1. rock-salt ZnO [Fm-3m], (001) surface, 10.7 Å film: GGA-PBEsol surface energy 0.76 J/m²
2. AgAl intermetallic [#166], (11-20) surface plane, t_film = 7.3 Å: EAM (force field) surface energy 1.13 J/m²
3. Mg2SnSiN4 [I-4], (100) surface, 4.7 Å film: PET-OMat-S+D3(BJ) (machine-learned potential) surface energy 1.82 J/m²
4. FePtPd2Ni2 [C2], (100) surface, 4.3 Å film: EAM (force field) surface energy 1.78 J/m²
5. C11b tungsten silicide, (110) surface plane, t_film = 13.6 Å: PET-MAD-S 1.6 (machine-learned potential) surface energy 2.24 J/m²
6. ZrCu2Cd [Fm-3m], (110) surface, 9.1 Å film: SevenNet-0 (machine-learned potential) surface energy 1.26 J/m²
7. chalcopyrite AISe [#122], (110) surface plane, t_film = 4.3 Å: r²SCAN surface energy 0.31 J/m²
8. ZrGeO4 [C2/m], (100) surface, 11.2 Å film: rigid-ion Morse (force field) surface energy 1.17 J/m²
9. Sn2SSe [R-3m], (11-20) surface, 4.2 Å film: GGA-PBE surface energy 0.10 J/m²
10. Cd4SSeTe2 [#160], (11-20) surface plane, t_film = 11.0 Å: Stillinger-Weber (force field) surface energy 0.64 J/m²
11. CoNiSi2 [Pmn21], (100) surface, 6.3 Å film: PET-OMAD-S (machine-learned potential) surface energy 2.30 J/m²
12. wurtzite gallium monoarsenide, (11-20) surface plane, t_film = 8.0 Å: Tersoff (force field) surface energy 0.92 J/m² [expt.: GaAs (F-43m): surface energy 0.76 J/m² ((110) face, fracture surface energy)]
13. baddeleyite-type titanium(IV) oxide, (001) surface plane, t_film = 7.5 Å: SevenNet-0 (machine-learned potential) surface energy 0.55 J/m² [expt.: TiO2 (rutile, P42/mnm): mean surface energy 2.2 J/m² (surface enthalpy)]
14. gallium aluminum arsenide GaAl2As3 [#44], (010) surface plane, t_film = 18.1 Å: GGA-PBE (remark: doubtful: it includes the strain energy of another functional's geometry) surface energy 0.73 J/m²
15. NaLiGa2Te4 [I-4], (100) surface, 6.8 Å film: GGA-PBEsol surface energy 0.33 J/m²
16. chalcopyrite cadmium germanium diarsenide, (110) surface plane, t_film = 8.4 Å: r2SCAN+D3(BJ)-ATM surface energy 0.68 J/m²
17. sodium tin phosphide NaSnP [#186], (11-20) surface plane, t_film = 7.7 Å: DFT-LDA surface energy 0.67 J/m²
18. tantalum vanadium oxide TaVO5 [#31], (100) surface plane, t_film = 9.4 Å: GGA-PBEsol (remark: doubtful: it includes the strain energy of another functional's geometry) surface energy 0.72 J/m²
19. beta-antimony dioxide [#15], (001) surface plane, t_film = 9.2 Å: r2SCAN+rVV10 surface energy 1.59 J/m²
20. tantalum niobium carbide TaNb2C3 [#71], (001) surface plane, t_film = 9.5 Å: SevenNet-0 (machine-learned potential) surface energy 2.75 J/m²
21. rock-salt indium monophosphide, (001) surface plane, t_film = 13.6 Å: PET-OMat-S (machine-learned potential) surface energy 0.30 J/m² [expt.: InP (F-43m): surface energy 0.86 J/m² (single crystal, (110) face, indentation bend fracture)]
22. strontium indium aluminum antimonide SrInAl2Sb [#156], (11-20) surface plane, t_film = 4.5 Å: PET-OMAD-S (machine-learned potential) surface energy 0.53 J/m²
23. Cd3SeTe2 [#44], (010) surface plane, t_film = 13.5 Å: PBEsol+D3(BJ) (remark: doubtful: it includes the strain energy of another functional's geometry) surface energy 0.54 J/m²
24. In2AlPSb2 [#156], (11-20) surface plane, t_film = 4.4 Å: PET-MAD-S 1.6 (machine-learned potential) surface energy 0.36 J/m²